Computed values

r²SCAN predicts that Au (-3% equibiaxial strain in (111)) (remark: doubtful) has an energy relative to the unstrained cell of 15.03 meV/atom.

PET-OMAD-S (machine-learned potential) predicts that rhombohedral LaPdGaSn (R3m) has a lowest optical phonon at the zone centre (negative if imaginary) of 76.05 cm⁻¹.